crystal  case  functional  mean NN distance [Å]  slab thickness between the outermost nuclei [Å]  minimum nearest-neighbour distance [Å]
ilmenite-type potassium metaantimonate  (10-11) facet, film 9.1 angstroms in thickness  r²SCAN  2.082  9.904  1.860